Simulation summary

Q: What does SevenNet-l3i5 (machine-learned potential) give for PtRu$_3$Sc$_2$ [R$\bar{3}$m, #166]?
A: The shear modulus (Hill average) is 46.67 GPa, the Young's modulus (Hill average) is 129.2 GPa, the elastic constant C11 is 279.9 GPa, the elastic constant C12 is 166.6 GPa, the elastic constant C13 is 138.5 GPa and the elastic constant C33 is 239.2 GPa.

Task: estimate the MACE-MPA-0+D3(BJ) (machine-learned potential) result for LaAcCs$_2$TeS$_3$ [Pm, #6].
Answer: shear modulus (Hill average) 18.32 GPa, Young's modulus (Hill average) 46.46 GPa, Poisson's ratio (Hill average) 0.268, longitudinal speed of sound in a polycrystal 3.382 km/s, transverse speed of sound in a polycrystal 1.904 km/s and elastic Debye temperature 192.5 K

Q: What does PET-OMAD-S (machine-learned potential) give for PbMgSSe [R3m, #160]?
A: The shear modulus (Hill average) is 31.12 GPa, the Young's modulus (Hill average) is 79.34 GPa, the elastic constant C11 is 93.15 GPa, the elastic constant C12 is 36.69 GPa, the elastic constant C13 is 42.31 GPa and the elastic constant C33 is 100.3 GPa.

Q: What does PET-MAD-S 1.6 (machine-learned potential) give for Cs3OI [Pm-3m]?
A: The shear modulus (Hill average) is 9.46 GPa, the Young's modulus (Hill average) is 24.10 GPa, the elastic constant C11 is 40.47 GPa, the elastic constant C12 is 6.41 GPa, the elastic constant C44 is 6.24 GPa and the Poisson's ratio (Hill average) is 0.274.

Task: estimate the PET-OMat-S (machine-learned potential) result for AlGa$_2$In$_2$N$_5$ [R3m, #160].
Answer: shear modulus (Hill average) 80.86 GPa, Young's modulus (Hill average) 204.7 GPa, elastic constant C11 264.8 GPa, elastic constant C12 85.23 GPa, elastic constant C13 71.85 GPa and elastic constant C33 324.9 GPa

Q: What does r2SCAN give for CsFrBr$_2$Cl$_2$ [P$\bar{1}$, #2]?
A: The shear modulus (Hill average) is 4.68 GPa, the Young's modulus (Hill average) is 12.00 GPa, the highest zone-centre vibration of the computed cell is 236.4 cm⁻¹, the energy of mixing from FrBrCl and CsBrCl in the C2/m structure is 0.932 meV/atom, the Poisson's ratio (Hill average) is 0.282 and the longitudinal speed of sound in a polycrystal is 2.023 km/s.

Q: What does EAM (force field) give for PdNiTi$_4$ [Cmmm, #65]?
A: The shear modulus (Hill average) is 27.63 GPa, the Young's modulus (Hill average) is 77.25 GPa, the Poisson's ratio (Hill average) is 0.398, the longitudinal speed of sound in a polycrystal is 5.210 km/s, the transverse speed of sound in a polycrystal is 2.143 km/s and the elastic Debye temperature is 284.2 K.

Q: What does PBEsol give for LiCsI$_2$ [Immm, #71]?
A: The shear modulus (Hill average) is 5.11 GPa, the Young's modulus (Hill average) is 13.50 GPa, the Poisson's ratio (Hill average) is 0.321, the longitudinal speed of sound in a polycrystal is 2.202 km/s, the transverse speed of sound in a polycrystal is 1.130 km/s and the elastic Debye temperature is 109.4 K.